DFT results

ordered Hf0.5Zr0.5MoN2 (space group No. 25), Pmm2 ordering, 62% unlike pairs by PBE (remark: doubtful: it includes the strain energy of another functional's geometry) -> configurational energy relative to the ordered Pmm2 structure containing 46% unlike pairs -154.5 meV atom⁻¹